Within the study of a defect (r²SCAN+rVV10, against HSE06's band edges, with one trapped carrier's self-interaction removed), Na on Cd's site in Cd4ZnBe3S8 [P1] is found to have a defect's formation energy in mid-gap, under the growth that favours it of 0.10 eV.

N on O's site in Lu2O2Se [P63/mmc] was studied in the study of a defect (r²SCAN+rVV10, against HSE06's band edges, with one trapped carrier's self-interaction removed), where its defect's formation energy in mid-gap, under the growth that favours it equals 0.23 eV.